Task: estimate the r²SCAN+D3(BJ) result for C10H10F6ClN2P [C2/m] (under +4.5% shear between [100] and [010]) (remark: doubtful).
Answer: electron effective mass 3.56 m_e

Q: What does r²SCAN give for LiNbO3-type MgTiO3 [R3c] (-1% biaxial strain in the (0001) plane) (remark: doubtful)?
A: The electron effective mass is 1.89 m_e.

Q: What does vdW-DF2 give for AlGaSe2 [Cm]?
A: The electron effective mass is 0.16 m_e.

Q: What does r²SCAN+D3(BJ) give for Sr2SnI6 [R-3m]?
A: The electron effective mass is 0.43 m_e.